Calculated properties

With GW (G0W0 from PBE), we obtain for alpha-MgH2 (space group P42/mnm) (-0.5% uniaxial strain along [110]) a calculated band gap of 5.62 eV.